DFT results

Within r²SCAN+rVV10, Ca7As3N2 (space group Cmmm, #65) is found to have a mean Bader basin volume (Ca) of 14.1 Å³, a mean Bader basin volume (As) of 42.7 Å³ and a mean Bader basin volume (N) of 17.6 Å³.

MoV3Hf2 (space group R-3m, #166) was studied in r²SCAN, where its mean Bader basin volume (Hf) equals 16.0 Å³, its mean Bader basin volume (V) equals 15.0 Å³ and its mean Bader basin volume (Mo) equals 22.4 Å³.

RhNi3La2Si4 (space group P-4m2, #115) was studied in r²SCAN, where its mean Bader basin volume (La) equals 19.6 Å³, its mean Bader basin volume (Ni) equals 14.6 Å³, its mean Bader basin volume (Rh) equals 19.5 Å³ and its mean Bader basin volume (Si) equals 15.3 Å³.

In3Ca4Ge4 (space group C2/m, #12) was studied in r²SCAN, where its mean Bader basin volume (Ca) equals 14.9 Å³, its mean Bader basin volume (In) equals 28.3 Å³ and its mean Bader basin volume (Ge) equals 30.9 Å³.

Au10AgSr (space group Pmmm, #47) was studied in r²SCAN, where its mean Bader basin volume (Sr) equals 18.9 Å³, its mean Bader basin volume (Ag) equals 21.5 Å³ and its mean Bader basin volume (Au) equals 20.6 Å³.

Within r²SCAN, GaPt2MgBa (space group I-4m2, #119) is found to have a mean Bader basin volume (Ba) of 24.7 Å³, a mean Bader basin volume (Mg) of 6.2 Å³, a mean Bader basin volume (Pt) of 30.4 Å³ and a mean Bader basin volume (Ga) of 17.0 Å³.

Au6Ag2Pd (space group C2/m, #12) was studied in r²SCAN, where its mean Bader basin volume (Pd) equals 16.2 Å³, its mean Bader basin volume (Ag) equals 15.7 Å³ and its mean Bader basin volume (Au) equals 18.6 Å³.

Within r²SCAN, AlPtPdY (space group P-6m2, #187) is found to have a mean Bader basin volume (Y) of 14.7 Å³, a mean Bader basin volume (Pd) of 23.5 Å³, a mean Bader basin volume (Pt) of 28.0 Å³ and a mean Bader basin volume (Al) of 8.6 Å³.